Simulation summary

* monoclinic Rb2KYF6, neutral missing F atom (VF) (site 2 of 3), 40-atom cell, from the pure elements: SevenNet-0 (machine-learned potential) ΔEf 4.35 eV
* LaCuAuGe2(100) slab [I-4m2, tetragonal], 10.7 Å film: HSE06 hybrid DFT calculated band-gap energy 0.00 eV
* La2IrPt3Ga4 [C222, orthorhombic]: MS-B86bl density of electronic states g(E) within roughly 0.4 eV on either side of the Fermi level 0.551 states/eV per atom
* Mg2Sc2MnS6(110) slab [C2/m, monoclinic], 10.4 Å film: HSE06 hybrid DFT ionisation energy 5.98 eV
* InGa3As4 [P3m1], neutral Ga vacancy (site 2 of 3), 32-atom cell: GAM calculated energy gap between occupied and unoccupied states 0.000 eV
* Ti6CBi2(101) slab [I4/mmm, tetragonal], 9.7 Å film: SOGGA (remark: doubtful: it includes the strain energy of another functional's geometry) surface energy 1.42 J/m^2
* 2H-YCuO2 [P63/mmc], Sb substituting for Y, 1 in 8: PET-OMat-S+D3(BJ) (machine-learned potential) substitutional energy 6.53 eV
* Cu7Al [Fm-3m, cubic], neutral missing Cu atom (VCu) (next to 2 Al and 10 Cu), 32-atom cell: DFT-LDA density of electronic states g(E) within roughly 0.4 eV on either side of the Fermi level 0.291 states/eV per atom